1. bare (100) face of TiN, reaction aniline → C6H6N* + H* (by C-H scission, with the H going to the surface's N), 1.16 nm² surface unit cell: r²SCAN+rVV10 Bader net atomic charge of the reacting Ti at the saddle point 1.87 e, Bader net atomic charge of the reacting N at the saddle point -1.74 e, Bader net atomic charge of the reacting C at the saddle point -0.33 e, Bader net atomic charge of the reacting H at the saddle point 0.36 e
2. amorphous TiO$_{2}$ surface bearing 4.1 OH groups per nm², reaction C4H10O3P* + H2O → BuPO3H2 + OH* at a full inhibitor layer of butylphosphonic acid (bound by BuPO3H2 + OH* → PC4H10O3* + H2O; 3.4 per nm²), 1.46 nm² surface unit cell: r²SCAN+rVV10 (remark: an unconfirmed saddle; one patch of a glass that a learned potential made; the saddle covers only an earlier part of the step; the saddle covers only part of the step; the top comes before the co-reactant splits) Bader net atomic charge of the reacting Ti at the saddle point 2.34 e, Bader net atomic charge of the reacting H at the saddle point 0.57 e
3. adsorbate-free Cu(111), reaction Ti(NMe2)4 → Ti(NMe2)3* + NMe2* (dissociative adsorption), surface cell area 0.88 nm²: r²SCAN+rVV10 (remark: crowded by its periodic images) Bader net atomic charge on the reacting Ti atom, transition state 1.91 e, Bader net atomic charge on the reacting N atom, transition state -1.11 e